Calculated properties

| compound | space group | system | theory | r2SCAN+G0W0 band gap with SOC [eV] | CBM exchange splitting Δex (G₀W₀/r²SCAN + SOC) [eV] | E(lowest empty d) − E_CBM (G₀W₀/r²SCAN + SOC) [eV] |
|---|---|---|---|---|---|---|
| Mg4VO5 | I4/m | start: r²SCAN | spin-polarised G0W0 from r2SCAN (with r2SCAN+U's spin-orbit coupling added) | 3.56 | 0.00 | 1.60 |